Calculated properties

At the LAK on r²SCAN geometries level, an O atom (bonded to 2 In and 2 Ga; 3.68 Å from the defect) at an O vacancy (charge 0; the missing O was bonded to 4 In; nearest metals In at 1.7 Å, In at 2.2 Å, In at 2.4 Å, In at 2.8 Å and In at 3.3 Å) in amorphous In-Ga mixed oxide with a molar In-to-Ga ratio of 3:1 (remark: such values missed their lab check; a learned potential made the glass; it may ionize in a larger cell) shows a nuclear quadrupole coupling constant C_Q of ¹⁷O of -2.36 MHz.
At the rev-vdW-DF2 level, the reaction HCHO* → CH2* + O* on Ru(0001) precovered with 1.3 hfac per nm² (1.59 nm² cell, hfac: hexafluoroacetylacetonate) (remark: this method missed its lab check on clean surfaces' barriers; the clean surface's cell may differ in width) shows a ΔE_a,app (covered − clean), with gas-phase reference states of -0.01 eV.
At the HSE06 level, an As vacancy near the interface of pseudomorphic In0.5Al0.5As on In0.5Ga0.5As(001) (5.1 Å into the In0.5Al0.5As from interface 1, at a site bonded to 2 Al + 2 In, Fermi level at the VBM of In0.5Ga0.5As, against grey As) (remark: one site in one model; not checked against measurements) shows a defect formation energy in charge state +1 of 2.59 eV, a defect formation energy in charge state 0 of 3.43 eV and a defect formation energy in charge state -1 of 4.09 eV.
At the RPBE//rev-vdW-DF2 level, Si3H8* → SiH3SiH2SiH2* + H* over Si-terminated tetragonal MoSi2(112) in the presence of 4.0 N(CH3)2 per nm² (periodic surface cell of 1.24 square nanometres) shows a reverse E_a relative to isolated adsorbed products of 1.39 eV and an E_TS − E(gas-phase reactant) of 1.82 eV.
According to binary-encounter-Bethe (BEB) theory on G0W0 levels//ωB97X-D3(BJ), gaseous SeH(SiH3) (name: hydrido(silyl)selenium) (remark: this method missed its lab check) has a σ_max (total electron-impact ionization) of 9.58 Å².
According to r²SCAN+rVV10//rev-vdW-DF2, the reaction 2 MoF6(g) + 4 (CH3)3CNH2(g) → Mo2N(s) + 4 CH3C(CH2)CH3(g) + 3/2 N2(g) + 12 HF(g) (remark: this method missed its lab check, putting depositions too far uphill) has a ΔE_el for the reaction of 9.03 eV, a ΔG_rxn (200 °C, each gas at 1 bar) of 0.08 eV, a ΔG_rxn (300 °C, each gas at 1 bar) of -1.61 eV and a ΔG_rxn (400 °C, each gas at 1 bar) of -3.30 eV.
According to r²SCAN+rVV10, the reaction W-O + HF → W-F + H-O of one molecule with one W-O bond in WO3 (amorphous) (product structure from scission of a representative 1.94 Å bond in a 121° W–O–W bridge, target W originally bound to 6 O, departing O to 2 W) (remark: a learned potential made the glass; its cells are open ones, with large voids; the attacked bond doesn't fully break) has a partial charge of the attacked tungsten from Bader analysis of 3.07 e, an AIM charge on the departing oxygen atom of -1.20 e, a partial charge (Bader) on the molecule's F of -0.60 e and a net atomic charge of the transferred H from Bader analysis of 0.69 e.
At the HSE06 level, an O vacancy holding one H in amorphous In-Si oxide (In:Si = 14:1) (mean over sites, Fermi level at the conduction band minimum, against ½O2 and ½H2) (remark: a learned potential made the glass; not checked against measurements) shows a formation energy in charge state +1 of 2.62 eV.
At the r²SCAN molecular dynamics level, one impact of a neutral 15 eV Ar atom on F- and NH-containing amorphous Si3N4 after atomic rearrangement (straight down the normal, aimed 1.77 Å off the H atom sitting 0.7 Å above the top and 1.30 Å off the N atom at the top, slab at 0 K) (remark: one trajectory, not a mean; a learned potential made the glass) shows a max. recoil KE of any N slab atom of 2.72 eV, a max. recoil KE of any F slab atom of 0.59 eV and a max. recoil KE of any H slab atom of 0.39 eV.
According to a mean-field microkinetic model on rev-vdW-DF2 (worse than guessing on published processes), thermal ALD of CuAl on Al/Cu-terminated η2-CuAl(001) (axes b < c < a) from Cu(dmap)2, then Al(CH3)3 (doses: 10 Pa for 2 s then 100 Pa for 10 s, with 5 s purges, dmap: 1-dimethylamino-2-propoxide) (remark: this model missed its lab check; growth from the precursor alone may be false; the precursor already loosens a ligand as it lands; the model has no sink for the precursor's carbon, so any that stays limits growth; saturation is unsure, as dense layers rebuild the surface; no growth of CuAl; that may be false, as this functional puts deposition too far uphill) has a net areal density of Al atoms added per cycle at 100 °C of 0.00 atoms/nm² and a net areal density of Cu atoms added per cycle at 100 °C of 0.00 atoms/nm².
At the harmonic transition-state theory on rev-vdW-DF2 level, the reaction Ir(MeCp)(cod)* → Ir(cyclo[C(CH2)CHCHCHCH])(cod)* + H* on Ir(211) precovered with 7.7 CO per nm² (1.82 nm² cell, cod: 1,5-cyclooctadiene) (remark: this method missed its lab check on clean surfaces' barriers; any barrier to entering the layer is left out; may be too fast, as any rise to the separated fragments isn't counted) shows a decadic logarithm of the reactive sticking coefficient at 300 °C in the absence of blocking by the layer of 0.0.
According to r²SCAN on r²SCAN+rVV10 geometries, a Si atom (bonded to 3 H and N, and to 2 Mo of the surface) of intact adsorbed SiH3(NMe2) on bare Mo(110) (coverage 0.89 per nm²) (remark: at best metastable, as a reacted form is lower) has a ground-state q_Bader(Si) of 1.83 e, a Bader atomic charge q(Si) in the core-hole final state, hole charge counted of 0.92 e and an adsorbate Bader electron gain in the core-hole state (overstates charge transfer) of 0.96.
At the ωB97X-D3(BJ) level, the homogeneous gas reaction in which Pt(CH3)2(CO)2 oxidatively adds HI to afford PtH(CH3)2I(CO)2 (remark: the path may end in a higher isomer of the product) shows an iodine–hydrogen distance across the broken bond in the product of 4.27 Å, an I–H Mayer bond order in the product (broken bond) of 0.15, a length of the newly formed Pt–I bond in the product of 2.71 Å, a Mayer bond order of the product's new platinum–iodine bond of 0.62, a length of the newly formed Pt–H bond in the product of 1.57 Å and a Mayer bond order of the product's new platinum–hydrogen bond of 0.78.
According to HSE06 on r²SCAN+rVV10 geometries, Ruddlesden-Popper Sr5Ti4O13 with 1 K for Sr and 1 Ta for Ti in 2 formula units (lowest arrangement found, stress-free, space group C2) (remark: not checked against measurements) has a computed electronic band gap of 3.40 eV.
According to LC-ωPBE-D3(BJ)/SMD//B3LYP-D4, the aqueous cleavage of the Si-N bond of Si(NH2)2(OH)-NHSiH3 (a cluster model of silicon nitride) by HF (2 further explicit waters, etchant at 1 mol/L, associative path) (remark: this method missed its lab check; probably overstates the barrier, as another protonated group would leave first; a deeper minimum may come first, from which it would be higher; ωB97M-V's Si-N barriers are far below those from measured etch rates) has a Gibbs free energy barrier at 25 °C (largest rise from the reactants or any preceding minimum) of 49.7 kJ/mol and a log10 k (Eyring, per bond, k in s⁻¹, 25 °C, 1 M etchant) of 4.1.
According to r²SCAN+rVV10 on rev-vdW-DF2 geometries, an ordered monolayer of the amine C8H19N (R-NH2 → RNH2*, R = octyl) on bare rutile SnO2(110) (3.11 molecules per nm², 2 per cell) (remark: not checked against measurements; sensitive to the slab's thickness) has an energy change per molecule on reaction of the gas with the uncoated surface (negative if energy is released) of -2.56 eV.
At the r²SCAN+rVV10//rev-vdW-DF2 level, the reaction Rh(C2H4)2(Cp)* → Rh(C2H4)2* + (Cp)* on Rh(211) precovered with 11.2 H per nm² (periodic surface cell of 1.78 square nanometres) (remark: the same calculation in rev-vdW-DF2 missed its lab check on clean surfaces' barriers; an adsorbate's ring lies on the surface, and has nearly left its metal; an adsorbed state may be short-lived; no saddle, as the path falls straight to the products; the slab's lower magnetic state isn't used) shows an activation energy along the proposed path, from the adsorbed reactant of 0.14 eV.
According to r²SCAN+rVV10, the reaction Al* + 3 F* + 2 CH3CN(g) → AlF3(CH3CN)2(g) at the added Al atom (originally bonded to 5 F) on α-AlF3(01-12) + 1 AlF3 (in-plane supercell area: 1.92 nm2) (remark: not checked against measurements) has an overall reaction energy per removed atom of 1.55 eV.
At the HSE06//r²SCAN+rVV10 level, H-terminated Ge(100)-(2×1) (one H on each dimer atom) after adsorption of 12.5 O per nm² (in-plane supercell area: 1.28 nm2) (remark: a rebuilt layer, which a real surface needn't reach; r2SCAN+rVV10 missed its lab check on level shifts) shows an E_HOMO of the slab's top half (vs. vacuum level) of -6.85 eV and a CBM of the slab's upper half vs. vacuum of -5.20 eV.
According to r2SCAN, an In atom (with a share of the trapped electrons; neighbours O at 2.15, 2.17, 2.23, 2.32 and 2.33 Å; nearest metal Ga at 3.03 Å; 1.99 Å from the defect) at an O vacancy with one H 2.2 Å away (charge -1; as H on metal; the missing O was bonded to 4 In; the metals nearest to the vacant site are In at 1.8 Å, In at 2.0 Å, In at 2.4 Å, In at 2.6 Å and In at 3.7 Å) in amorphous 3:1:1 indium-gallium-zinc oxide (remark: not checked against measurements; a learned potential made the glass; it may ionize in a larger cell; metals trap two of the electrons, and in HSE06 such forms are almost never as stable as charge +1; without the cell's charged background, about 0.2 eV higher per unit of positive charge; with the core hole its sign may differ) has an initial-state In 1s core-level binding energy shift relative to the In average in the defect-free film of 0.35 eV and a ΔE_B(In 1s, initial state) with respect to the same site in the defect-free cell of 0.31 eV.
According to RPBE//rev-vdW-DF2, the decomposition of adsorbed SiF3I to adsorbed SiF3 and adsorbed I on silicon-terminated HfSi(210) (indexed with b < c < a) (remark: not checked against measurements) has a reaction energy for separately adsorbed reactants and products of -1.12 eV.
According to B2GP-PLYP-D3(BJ)//ωB97X-D3(BJ), gaseous SbH(tBu)2 (name: bis(tert-butyl)hydridoantimony) (remark: not checked against measurements; the ion is at best metastable) has an AEA of -0.42 eV and an E(neutral) − E(anion) at the anion's equilibrium geometry of 0.50 eV.
According to HSE06, Ti on Al's site in zinc-blende AlAs [F-43m] (in its lowest form at each charge) (remark: not checked against measurements) has a variation in defect formation energy with Fermi level at the top of the valence band, charge state +1, isotropic volume change of -1.5% of 25 meV, a variation in defect formation energy with Fermi level at the top of the valence band, charge state +1, isotropic volume change of +1.5% of -22 meV, a ΔE_f at -2% biaxial strain in the (001) plane, lowest-energy defect orientation, q = +1, E_F = E_VBM of 91 meV, a ΔE_f at +2% biaxial strain in the (001) plane, lowest-energy defect orientation, q = +1, E_F = E_VBM of 83 meV, a strain-induced shift in formation energy for the lowest-energy defect orientation, uniaxial stress along [110], -1% strain, q = +1, E_F = E_VBM of 67 meV and a strain-induced shift in formation energy for the lowest-energy defect orientation, uniaxial stress along [110], +1% strain, q = +1, E_F = E_VBM of 21 meV.
At the rev-vdW-DF2//r²SCAN+rVV10 level, the etch reaction PbF2(s) + HBr(g) → PbFBr(g) + HF(g) of bulk PbF2 [Fm-3m] (remark: only r2SCAN+rVV10 has a lab check's verdict) shows an overall reaction energy per removed atom of 1.74 eV.
According to DD-PBE0 on HSE06 geometries, Al on the Si site paired with Sn on the Si site in α-quartz silicon(IV) oxide (charge +1, spin 1, about C1 symmetry, nucleus: O with 1 Si at 1.61 Å and 1 Al at 1.67 Å, 2.83 Å from the atom with the most spin) (remark: HSE06, which gave the structure, may spread the hole too far) has an a_iso(¹⁷O) of -2.83 MHz, an axial component of the ¹⁷O hyperfine tensor, (A∥ − A_iso)/2 of -3.83 MHz, a ¹⁷O quadrupole coupling constant of -3.66 MHz and a spin density integrated over the atom's Voronoi cell of 0.051 electrons.
According to r²SCAN ΔSCF, La on the Hf site paired with P on the Si site in hafnium(IV) silicate [I41/amd] (charge 0, atom: P with 4 O at 1.53 to 1.55 Å, part of the defect) (remark: such values missed their lab check, which had only other elements) has a P 2p core-level shift with respect to P_Si in the +1 charge state of -0.48 eV, an initial-state P 2p binding-energy shift with respect to the P_Si defect with charge +1 of -0.51 eV and a core-hole screening contribution to the P 2p binding-energy shift with respect to substitutional P_Si with charge +1 of 0.03 eV.
At the r2SCAN level, (01-12) cleavage through a layer of interstitial H in lithium metatantalate [R3c] (LiNbO3-type structure, 7.12 H per nm² or 2 per primitive cell of the plane, neutral cell, cut between atomic planes 1.03 Å apart, with Li outermost on one side and O on the other, with H on the relaxed surface after cleaving) (remark: may depend on the slab's thickness; may be a surface state) shows a depth of the highest filled level below the vacuum level (of the face with H, on the side cut with Li outermost) of 5.94 eV.
At the r2SCAN level, Si at an interstitial site in zincblende gallium monoarsenide (minimum-energy geometry along the jump path) (remark: a rival form or path lies close; this method missed its lab check) shows a defect relaxation volume for q = 0 of 27.2 Å^3.
According to harmonic transition-state theory on optB88-vdW//rev-vdW-DF2, the reaction Cu(hfac)(cod)* + O* → Cu(cyclo[CH2CH2CHCHCH2CHCHCH])(hfac)* + OH* on Cu(111) (cod: 1,5-cyclooctadiene, hfac: hexafluoroacetylacetonate) (remark: the same calculation in rev-vdW-DF2 missed its lab check on barriers) has a log10 of the reverse rate constant in s⁻¹ at 300 °C, per site at unit coverages of 7.0.
At the rev-vdW-DF2 level, AlH3F adsorbed on the Al/Ru-terminated RuAl(110) surface (remark: this method missed its lab check) shows an energy of formation from Al(s), HF(g) and H2(g) of -3.91 eV.
At the level of a collision-limit estimate on CCSD(T)//PBE0-D3(BJ), the gas-phase reaction AlCp3 → AlCp2 + Cp (remark: not checked against measurements) shows a log10(k∞,max/s⁻¹) at 200 °C of -9.1, a log10(k∞,max/s⁻¹) at 300 °C of -3.9 and a log10(k∞,max/s⁻¹) at 400 °C of -0.3.
At the r²SCAN+rVV10 on rescaled r²SCAN geometries level, interstitial S in TiSi2 [Cmcm] (under 1 bar of S2, if no compound forms) (remark: not checked against measurements) shows a log10 of the equilibrium concentration of dissolved S in atoms per host atom at 100 °C of -61.9, a log10 of the equilibrium concentration of dissolved S in atoms per host atom at 400 °C of -36.5 and a log10 of the equilibrium concentration of dissolved S in atoms per host atom at 800 °C of -24.7.